Computed values

VNiSi in F-43m, neutral Ni_i, 24-atom cell
functional: GGA-PBEsol
largest shift of a host atom: 0.108 Å

hexagonal LiO in P63/mmc, neutral O vacancy, 32-atom cell
functional: r²SCAN
largest shift of a host atom: 0.168 Å

face-centered cubic Au, neutral Au_i, 27-atom cell
functional: GGA-PBEsol
largest shift of a host atom: 0.406 Å

GaAl6As5Sb2 in Cm, neutral Cu_i, 42-atom cell
functional: GGA-PBEsol
largest shift of a host atom: 0.117 Å

InGaAlP3 in Imm2, neutral Al interstitial, 30-atom cell
functional: GGA-PBE
largest shift of a host atom: 0.164 Å

BaSrTi2O6 in P4mm, neutral H interstitial, 30-atom cell
functional: GGA-PBE
largest shift of a host atom: 0.264 Å

Rb2IrF6 in P-3m1, neutral Ir_i, 27-atom cell
functional: GGA-PBE
largest shift of a host atom: 1.644 Å

CsCl-type CsI in Pm-3m, neutral Cs_i, 32-atom cell
functional: GGA-PBE
largest shift of a host atom: 1.333 Å

LiGaS2 in R3m, neutral Ga_i, 28-atom cell
functional: GGA-PBE
largest shift of a host atom: 0.572 Å

La2LuYO6 in Pm, neutral La_i, 30-atom cell
functional: GGA-PBEsol
largest shift of a host atom: 0.735 Å

La4Sb3 in I-43d, neutral La interstitial, 28-atom cell
functional: GGA-PBE
largest shift of a host atom: 0.317 Å

chalcopyrite CuGaSe2 in I-42d, neutral Cu interstitial, 32-atom cell
functional: DFT-LDA
largest shift of a host atom: 0.234 Å